Compound  Case  Functional  Remark  per-interface interlayer cohesive energy [meV/Å^2]
8-layer stack of BN in Ab Bc Ca Ab Bc Ca Ab Bc stacking  stacking notation starts at the bottom, capitals mark anions  r2SCAN+rVV10  not checked against measurements  21.90
4-layer WS2 slab with the stacking sequence AbA-BaB-AbA-BaB  stacking notation starts at the bottom, capitals mark anions  DFT (LDA)  not checked against measurements; the LDA lacks long-range dispersion  12.68
a 5-layer stack of MoS2 in AbA CaC AbA CaC AbA stacking  sites lettered from the bottom, anions in capitals  DFT (LDA)  not checked against measurements; the LDA lacks long-range dispersion  12.58